Task: estimate the r²SCAN+D3(BJ)-ATM result for Ga2O3 (R3m).
Answer: energy relative to the C2/m structure 84.44 meV/atom

Q: What does r2SCAN meta-GGA give for Cu2Ga2Ge (P-3m1)?
A: The volume is 15.5 Å³ per atom.

Task: estimate the r²SCAN-L result for tetragonal Ta3Pd2 intermetallic (I4/mmm) (+2% biaxial strain in the (001) plane).
Answer: volume 17.2 Å³ per atom

Task: estimate the WC result for trigonal MgYAl4 intermetallic (P-3m1).
Answer: density of states within about 0.4 eV of the Fermi level 0.464 states/eV per atom

Task: estimate the r²SCAN+SOC result for trigonal InAl2P2N (P3m1).
Answer: hole mass (harmonic mean over directions) 0.324 m_e

Q: What does GLLB-SC give for half-Heusler TaRhSn (+4.5% biaxial strain in the (001) plane, other dimensions held)?
A: The calculated smallest direct gap is 1.573 eV.

Task: estimate the rVV10 result for ZrV2S4Se2 (P-3m1) (-2.25% biaxial strain in the (0001) plane).
Answer: volume 20.2 Å³ per atom

Q: What does HSE06 hybrid DFT give for tetragonal calcium tungsten oxide CaWO4 (I4_1/a) (-1.5% uniaxial strain along [001])?
A: The mean transverse strain is 0.360 %.

Q: What does revTPSS give for 2H-NbS2?
A: The density of states within about 0.2 eV of the Fermi level is 0.899 states/eV per atom.

Task: estimate the r2SCAN meta-GGA result for tetragonal La2AsTe (P4/mmm) (on the lattice of La2AsSe).
Answer: mean distance to the nearest neighbour 3.071 Å and mean distance from the Te site to its 6 nearest neighbours 3.072 Å

Task: estimate the HSE06 hybrid DFT result for monoclinic niobium tungsten oxide NbWO4 (P2/m) (remark: doubtful: it includes the strain energy of another functional's geometry).
Answer: formation energy -1.78 eV per atom

Q: What does GFN1-xTB (tight binding) give for monoclinic Ga4NP2As (Cm) (+2.4% biaxial strain in the (001) plane)?
A: The lowest optical phonon at the zone centre (negative if imaginary) is 65.34 cm⁻¹.

Q: What does HSE06 hybrid DFT give for rhombohedral HfTeCl2 (R3m) (remark: without LO-TO splitting)?
A: The highest zone-center phonon is 339 cm⁻¹.

Q: What does mBEEF give for rhombohedral La2Rh3Au intermetallic (R-3m)?
A: The density of states within about 0.2 eV of the Fermi level is 0.652 states/eV per atom.

Task: estimate the r2SCAN meta-GGA result for rhombohedral sodium calcium cesium chloride NaCa2CsCl6 (R3).
Answer: static dielectric constant 7.3

Q: What does r2SCAN meta-GGA give for CoPt3 (Pm-3m) (+1.5% biaxial strain in the (001) plane)?
A: The density is 18.22 g/cm³, the mean distance to the nearest neighbour is 2.735 Å, the shortest distance from Co to its first shell of neighbours is 2.735 Å, the longest distance from Co to its first shell of neighbours is 2.778 Å and the strain normal to the (001) plane is -1.696 %.

Q: What does LDA (VWN) give for rhombohedral yttrium scandium carbide YSc3C2 (R-3m) (remark: doubtful: it includes the strain energy of another functional's geometry)?
A: The energy of mixing from Y2C and Sc2C in the R-3m structure is 17.45 meV/atom.

Task: estimate the DFT-LDA result for tetragonal ordered Hf0.5Zr0.5O2 (P-4m2).
Answer: calculated band gap 4.13 eV

Q: What does HSE06 hybrid DFT give for Mg2CdZnO4 (Cm) (+1% biaxial strain in the (001) plane, other dimensions held)?
A: The calculated smallest direct gap is 2.915 eV.

Q: What does HSE06 hybrid DFT give for monoclinic yttrium copper tin sulfide YCuSnS3 (P2_1/m)?
A: The formation energy is -1.20 eV per atom.

Q: What does HSE06+BSE give for gamma-TaNO?
A: The binding energy of the lowest direct exciton is 0.304 eV, the energy of the lowest bright exciton is 3.337 eV and the refractive index at 589 nm with excitons is 2.762.

Task: estimate the SCAN result for tetragonal tantalum palladium nickel germanide TaPdNi2Ge2 (P4mm).
Answer: density of states within about 0.2 eV of the Fermi level 0.483 states/eV per atom, spin polarisation near the Fermi level -14.69 % and largest spin moment on one atom 0.314 μB

Task: estimate the HSE06 hybrid DFT result for rhombohedral ordered ZnS0.8Te0.2 (R3m) (at 4.5 GPa) (remark: without LO-TO splitting).
Answer: highest zone-center phonon 362 cm⁻¹

Q: What does HISS give for orthorhombic Sr4SiGeO8 (F222)?
A: The calculated band gap is 6.31 eV.

Task: estimate the DFT (PBEsol) result for InGa4Al3As8 (R3m).
Answer: formation energy -0.33 eV per atom

Task: estimate the PET-OMat-S (machine-learned potential) result for Mg2HgN2 (I4/mmm).
Answer: bulk modulus 103 GPa

Q: What does r²SCAN+D3(BJ) give for monoclinic hafnium zirconium titanium sulfide Hf2ZrTiS8 (Pm)?
A: The volume is 21.9 Å³ per atom.

Q: What does DFT (PBEsol) give for hexagonal Sn2CGe (P6_3mc)?
A: The volume is 21.8 Å³ per atom.

Q: What does BLYP give for tetragonal cesium gold hydride CsAuH3 (I4/mmm)?
A: The volume is 22.2 Å³ per atom.

Task: estimate the MACE-MPA-0 (machine-learned potential) result for monoclinic Cs5RbCl2Br4 (C2/m).
Answer: transverse speed of sound in a polycrystal 1.246 km/s and elastic Debye temperature 115.3 K

Task: estimate the PET-OMAD-S (machine-learned potential) result for orthorhombic Au2Ag intermetallic (Immm).
Answer: volume 16.8 Å³ per atom

Q: What does r2SCAN meta-GGA give for triclinic CsSiS3 (P-1)?
A: The volume is 28.4 Å³ per atom.